With HSE06@PBE, we obtain for a GeSiO₄(001) slab (#113) (t_film = 16.7 Å) a calculated smallest direct gap of 2.866 eV.
Calculations on a (001) film of HfO2 (about 13 Å thick, with Se for the outermost O) with HSE06@PBE yield a calculated smallest direct gap of 3.363 eV.
Calculations on akimotoite (MgSiO₃) (#148) with PBE+D3(BJ) yield a calculated smallest direct gap of 5.956 eV. When MgSiO3 (enstatite, Pbca) is measured, the band gap is 8.8 eV (300 K, normal-incidence specular reflectance).
Calculations on the (11-20) surface of CuPt-ordered GaAlAs2 (R3m) (4.0 Å film) with PBEsol yield a calculated smallest direct gap of 1.829 eV.